DFT results

LiLa2C3O9F [P-6m2] was studied in HSE06, where its theoretical band gap equals 5.90 eV.

Within PBEsol, full-Heusler Co2MnSb is found to have a wavenumber of the lowest-lying optical phonon at the Brillouin zone centre (negative if imaginary) of 198.9 cm-1.